Computed values

the reaction CH2CH* → C2H2* + H* on Si-terminated TaSi2(10-12) | r2SCAN+rVV10//rev-vdW-DF2 (remark: the same calculation in rev-vdW-DF2 missed its lab check) | activation energy from the adsorbed reactant: 0.80 eV
surface reaction between MoF₆* and BH₂* giving MoF₅* and BH₂F* on molybdenum (110) | harmonic transition-state theory on optB88-vdW//rev-vdW-DF2 (remark: the same calculation in rev-vdW-DF2 missed its lab check on barriers; the path may rise further; only an estimate, as no saddle converged; further bonds break past the saddle) | log10 of the reverse rate constant in s⁻¹ at 300 °C, per site at unit coverages: 0.0
an O vacancy near the interface of orthorhombic Hf0.5Zr0.5O2(100) on amorphous SiO2, 0.7 Å into the orthorhombic Hf0.5Zr0.5O2 from interface 1, at a site bonded to 1 Hf + 1 Zr, Fermi level at the VBM of orthorhombic Hf0.5Zr0.5O2, against O2 molecules | HSE06 hybrid DFT (remark: one site in one model; not checked against measurements) | defect formation energy in charge state +2: -2.86 eV | defect formation energy in charge state +1: 1.56 eV | defect formation energy in charge state 0: 6.44 eV
non-crystalline In–Ga–Zn oxide with [In]:[Ga]:[Zn] = 1:3:2, Ga atom (bonded to 4 O; 3.16 Å from the defect) at an O vacancy (charge +2; the missing O was bonded to 2 Ga and 1 Zn; nearest metals Ga at 2.3 Å, Zn at 2.7 Å, Ga at 3.2 Å, Ga at 3.4 Å and Zn at 3.5 Å) | LAK on r2SCAN geometries (remark: such values missed their lab check; a learned potential made the glass) | ⁷¹Ga quadrupole coupling constant (C_Q): 31.4 MHz
cubic diamond (C), Ni interstitial | r2SCAN with HSE06 band edges (remark: a lower state may be missing; less sure for a partly filled d or f shell; the host's gap may be too narrow) | (0/1+) level relative to the valence band maximum: 0.76 eV | (0/1+) level's depth below the conduction band minimum: 4.54 eV
amorphous In-Ga oxide (In:Ga = 2:1), In atom (neighbours O at 2.12, 2.13, 2.17 and 2.26 Å; nearest metal In at 3.26 Å; 1.82 Å from the defect) with the most spin in its sphere at an O vacancy (charge +1; the missing O was bonded to 2 In and 1 Ga; nearest metals In at 1.8 Å, In at 2.1 Å, Ga at 2.6 Å, Ga at 3.2 Å and Ga at 3.4 Å) | HSE06 on r2SCAN geometries (remark: a learned potential made the glass; this form is never the stable one in HSE06) | N_s↑ − N_s↓ in the atom's PAW sphere: 0.156 electrons | on-site p spin magnetisation within the PAW radius: 0.095 electrons | d-orbital spin population in the atom's PAW sphere: 0.004 electrons
gas-phase reaction Ge(NH2)(NMe2)3 → Ge(NH2)(NMe2)2 + NMe2 | a collision-limit estimate on CCSD(T)//PBE0-D3(BJ) (remark: not checked against measurements) | log10 k_∞ (s⁻¹), upper bound, 200 °C: -14.4 | log10 k_∞ (s⁻¹), upper bound, 300 °C: -8.3 | log10 k_∞ (s⁻¹), upper bound, 400 °C: -4.0
glassy In₂O₃, nearest metal to an H on metal at interstitial H (charge -1) | HSE06 on r2SCAN geometries (remark: such values missed their lab check, which had only other elements; a learned potential made the glass; some sites include a lasting rearrangement of the glass; most sites probably have a lower form) | 16-site mean of the magnitude of C_Q = eQV_zz/h for In-115 where the atom in question is In: 219 MHz | unsigned quadrupolar coupling C_Q of the ¹¹⁵In nucleus, lowest value among 16 sites where the species is In: 80 MHz | ¹¹⁵In C_Q magnitude (max. of 16 In sites): 358 MHz | 1σ width of the distribution of indium-115 quadrupolar coupling (C_Q) magnitudes over 16 In sites: 78 MHz | size of the quadrupole coupling C_Q of ¹¹⁵In (mean over the 4 sites where it's bonded to 4 O and 1 H): 191 MHz | size of the quadrupole coupling C_Q of ¹¹⁵In (mean over the 11 sites where it's bonded to 5 O and 1 H): 229 MHz
gas-phase electron-impact dissociative ionization SnF₃I + e⁻ → I⁺ + SnF₃ + 2e⁻ | ωB97M-V//ωB97X-D3(BJ) (remark: not checked against measurements) | thermodynamic energy threshold E_thr at 0 K: 12.71 eV
oxygen vacancy in a stack of (010)-oriented monoclinic HfO₂ between two TiN(001) electrodes, in the m-HfO₂ dielectric, 4.4 Å from the terminating plane of the electrode at interface 2, first shell of 4 Hf, density per area 9.4×10¹³ cm⁻² | LAK (remark: one site in one model; only its sign was checked against measurements) | electron Schottky barrier shift (positive if the effective work function rises): 0.03 eV
amorphous SiO₂ with 4.1 OH/nm², tetrakis(dimethylamido)hafnium adsorbed on a full inhibitor layer of trimethoxy(phenyl)silane (bound by SiPh(OMe)3 + H* → SiC8H11O2* + CH4O; 2.1 per nm²), less one molecule per cell,, 1.45 nm² supercell | rev-vdW-DF2//r2SCAN+rVV10 (remark: not checked against measurements; one patch of a glass that a learned potential made; the reference layer relaxed to a lower form; the slab has a lower form) | molecular E_ads, negative for exothermic adsorption: -0.92 eV
N-decorated O vacancy near the interface of amorphous SiO₂ on amorphous InGaZnO₄, at a depth of 2.2 Å in amorphous InGaZnO₄ from interface 1 | HSE06 hybrid DFT (remark: one site in one model) | total spin magnetisation in charge state -1: 0.00 μB | closest-neighbor bond length of the N atom, to Ga, charge state -1: 1.85 Å | IAO atomic charge of N for the defect in charge state -1: -1.09 e
amorphous InGaZnO4 (cooled at 270 K/ps), Zn atom (with a share of the trapped electrons; neighbours O at 1.96, 2.03 and 2.26 Å; nearest metal Zn at 2.76 Å; 1.49 Å from the defect) at an O vacancy (charge 0; the missing O was bonded to 2 In and 2 Zn; nearest metals Zn at 1.5 Å, Zn at 1.9 Å, In at 1.9 Å, In at 2.4 Å and Ga at 3.5 Å) | LAK on r2SCAN geometries (remark: such values missed their lab check; a learned potential made the glass; the sign means little, as η is near 1) | nuclear quadrupole coupling constant C_Q of ⁶⁷Zn: -17.5 MHz | asymmetry parameter of the nuclear quadrupole interaction: 0.91
α-PbO₂-like TiO₂ with 2 Ti → Lu and 1 O vacancy per 12-formula-unit cell, lowest in energy of the arrangements tried, cell shape and volume relaxed, space group P1 | r2SCAN+rVV10 (remark: not checked against measurements; the α-PbO2-type cell is partly reconstructed; the α-PbO2-type cell's phonons weren't tested) | min. lattice const.: 4.631 Å | intermediate lattice parameter: 4.999 Å | longest unit-cell edge: 5.542 Å | V/f.u.: 32.04 Å³ | largest atomic shift from an ideal position: 0.58 Å
HF adsorption on fluorinated rutile-phase TiO₂(110) (5.2 F_t and 5.2 F_br per nm²), non-dissociative adsorption, θ = 0.87 nm⁻² | r2SCAN+rVV10 (remark: the surface is metastable, as it has a lower form) | shortest hydrogen-to-acceptor distance, F-H···F, with the H from the adsorbate: 1.80 Å | largest change in F–H bond distance upon adsorption: 0.010 Å
TiSi₂ (Fddd), free-standing wire, 0.81 nm across and running along [010],, bulk lattice parameters ordered a < b < c, periodic unit Ti₁₀Si₂₀ with 30 atoms | r2SCAN meta-GGA (remark: this method missed its lab check on elements' work functions; partly reconstructed from the ideal cut; magnetic here, unlike the bulk, perhaps spuriously) | work function: 3.91 eV
near-interface Si DB (three Si back bonds) with extra F in HfO₂/Si(001), bottom interface Si(001)/HfO₂, no. 2, 0.7 Å on the Si side | HSE06 hybrid DFT (remark: one site in one model; the site was built around H, so may be tight; a lower structure may be missing; the passivant also bonds to other atoms; not checked against measurements) | binding energy of F relative to a free F atom (positive if bound), charge state 0 before and after binding: 6.03 eV | energy gained on binding a free fluorine atom when the Fermi level lies at the valence band maximum of silicon: 6.03 eV | E_b vs. free F atom (E_F at Si midgap, positive if bound): 5.51 eV | E_bind (isolated F atom reference, E_F = E_CBM(Si), > 0 if bound): 4.95 eV
non-crystalline In–Ga–Zn oxide with [In]:[Ga]:[Zn] = 3:1:1, In atom (with a share of the trapped electrons; neighbours O at 2.15, 2.16, 2.20, 2.22 and 2.35 Å; nearest metal Ga at 2.96 Å; 1.93 Å from the defect) at an O vacancy (charge 0; the missing O was bonded to 2 In and 1 Ga; nearest metals Ga at 1.6 Å, In at 1.9 Å, In at 2.6 Å, In at 3.5 Å and In at 3.7 Å) | LAK on r2SCAN geometries (remark: such values missed their lab check, which had only other elements; a learned potential made the glass; it may ionize in a larger cell) | ¹¹⁵In C_Q: -142 MHz | asymmetry parameter of the nuclear quadrupole interaction: 0.69
the reaction cyclo[C(CH(CH2)(CH3))CHCC(CH3)(O)CHCH]* + O* → cyclo[C(CH(CH2)2)CHCC(CH3)(O)CHCH]* + OH* on Ru(10-15) | optB88-vdW//rev-vdW-DF2 (remark: the same calculation in rev-vdW-DF2 missed its lab check) | activation energy E_a (reference: reactants adsorbed separately): 1.91 eV
monoclinic HfO₂, complex of a Cu interstitial and O-site C, charge 0, at a 4-fold site of O, C1 symmetry, atom: the defect's C, with 1 Cu, 4 Hf and 4 O as neighbours | r2SCAN meta-GGA | ω_E (stiffest axis, all other atoms clamped): 776 cm^-1 | Einstein wavenumber along the intermediate principal axis (all other atoms fixed): 657 cm^-1 | lowest vibrational wavenumber from the single-atom partial Hessian (all other atoms frozen): 522 cm^-1
substrate-free HfO₂ film with a thickness of 6 cation layers, cut parallel to the (001) plane of the polar Pca21 crystal, polarization along c, 1×2 surface cell, positive and negative polar surfaces bearing 2 OH⁻ and 2 H⁺ respectively, Lu-doped (2 on Hf sites, with 1 O vacancy, per 52 Å² cell), dopants in the surface cation layer on the negative side | r2SCAN+rVV10 (remark: not checked against measurements) | solution energy (taking up bixbyite Lu2O3 and giving off monoclinic HfO2): -0.275 eV per Lu
surface reaction Si₃H₈(ad) → SiH₃SiH₂SiH₂(ad) + H(ad) on the Si termination of tetragonal MoSi₂(112) in the presence of preadsorbed Si (16.9 atoms per nm²), surface cell area 1.24 nm² | r2SCAN+rVV10//rev-vdW-DF2 (remark: the same calculation in rev-vdW-DF2 missed its lab check on clean surfaces' barriers; the layer has a lower arrangement that the search missed; the surface itself rearranges; counts from the reactant's rearranged layer) | saddle-point energy with respect to the gaseous reactant: -0.09 eV | transition-state destabilisation relative to the clean surface, both energies referenced to the gas (positive = less stable): 0.11 eV
the gas-phase dissociation SiMe(NH2)2⁺ → Si(NH2)2 + CH3⁺ | ωB97M-V//ωB97X-D3(BJ) (remark: not checked against measurements) | dissociation energy D_0: 5.97 eV
gaseous Fe(CO)4, name: tetracarbonyliron | B2GP-PLYP-D3(BJ)//ωB97X-D3(BJ) (remark: this method's mean absolute error is over its lab check's limit; a ground state's spin is unsure; spin-contaminated) | AIE: 7.56 eV